Simulation summary

trigonal Sn₃S₂Se₄ (P3̄m1, trigonal), P3̄m1 ordered phase, 17% dissimilar pairs by LDA → calculated E_g^dir 0.904 eV
MoCl₃, two-dimensional structure by HSE06@PBE (remark: not the ground state) → calculated band gap E_g 1.63 eV